Computed values

r²SCAN+rVV10 gives SnNi2Se3 [R-3m, #166] an E_form of -0.31 eV per atom.

r2SCAN gives AlCo2U2 [P4/mbm, #127] an E_form of -0.15 eV per atom.

r2SCAN predicts that Al3PtLu3Si2 [P-62m, #189] has an E_form of -0.93 eV per atom.

r2SCAN predicts that FrClO4 [Pnma, #62] has an E_form of -0.72 eV per atom.

r2SCAN gives CrIr2Si [I4/mmm, #139] an E_form of -0.49 eV per atom.

r2SCAN predicts that Nb4Ta2Ti5 [C2/m, #12] has an E_form of 0.06 eV per atom.

r2SCAN gives In2BaSi3O10 [P21/m, #11] an E_form of -2.75 eV per atom.

r2SCAN gives Mn4Rh4Pt5 [I4/m] an E_form of -0.42 eV per atom.

r²SCAN+rVV10 predicts that Ag3SF6 [Cmc21, #36] has an E_form of -1.28 eV per atom.

r²SCAN+U predicts that Ta2Mn4O9 [Cc, #9] has an E_form of -2.60 eV per atom.

r2SCAN gives Na2VO2(PO4) [P21/c] an E_form of -2.46 eV per atom.

r²SCAN+rVV10 gives RbO6F2 [C2/m, #12] an E_form of -0.67 eV per atom.

r2SCAN predicts that V4RuGa [P4/mmm] has an E_form of -0.28 eV per atom.

r²SCAN+rVV10 gives TeO2F2 [P4/mmm, #123] an E_form of -1.45 eV per atom.

r²SCAN+rVV10 gives CsYSiS4 [P21] an E_form of -1.69 eV per atom.

r2SCAN gives CuAu6Ga2 [C2/m] an E_form of -0.08 eV per atom.